DFT results

crystal & system & functional & remark & mean H-O ICOHP (added H bonded to 1 O) [eV] & mean H-O bond order ICOBI (added H bonded to 1 O) \\
\hline
initially bare α-Al2O3(1-102), after adsorbing 8.2 HF per nm² & 1.22 nm² cell & r2SCAN+rVV10 & from a provisional projection & -9.03 & 0.74 \\
initially bare monoclinic WO3(001), after adsorbing 3.7 HBr per nm² & 1.08 nm² cell & r2SCAN+rVV10 & from a provisional projection & -8.49 & 0.66 \\
initially bare hexagonal La2O3(0001), after adsorbing 11.6 HBr per nm² & 1.20 nm² cell & r2SCAN+rVV10 & a rebuilt layer, which a real surface needn't reach; from a provisional projection & -9.28 & 0.78 \\